First-principles data

With r²SCAN, we obtain for HfV3Ga2N2 (P3m1) a mean Bader charge (Hf) of 1.40 e, a mean Bader charge (V) of 1.22 e, a mean Bader charge (Ga) of -0.74 e and a mean Bader charge (N) of -1.79 e.